formula & system & theory & remark & quadrupole coupling C_Q of ¹⁷O [MHz] \\
\hline
amorphous InGaZnO4 of low density (5.53 g/cm³) & O atom (bonded to 1 Ga and 2 Zn; 3.27 Å from the defect) at an O vacancy (charge 0; the missing O was bonded to 1 Ga and 2 Zn; nearest metals Zn at 1.7 Å, Ga at 1.9 Å, Zn at 2.5 Å, Zn at 3.3 Å and Ga at 3.8 Å) & HSE06 on r2SCAN geometries & such values missed their lab check; a learned potential made the glass; it may ionize in a larger cell & 5.30 \\